Calculated properties

compound & symmetry & system & theory & static dielectric constant \\
\hline
tetragonal MgZn$_3$S$_4$ & P-4m2 & - & r2SCAN meta-GGA & 8 \\
monoclinic Sr$_3$Ca$_3$GeO$_8$ & C2/m & (001) in-plane biaxial strain of +3% & DFT (PBEsol) & 22 \\